[r2SCAN+rVV10] COS adsorbed on the clean Ir(111) surface, adsorbed as the whole molecule, 0.98 per square nanometre (remark: at best metastable, as a reacted form is lower in r2SCAN+rVV10): shortest O-Ir bond length between adsorbate and surface = 2.26 Å, shortest C-Ir bond length between adsorbate and surface = 1.99 Å, maximum adsorption-induced S–C bond length change = 0.113 Å, maximum adsorption-induced C–O bond length change = 0.065 Å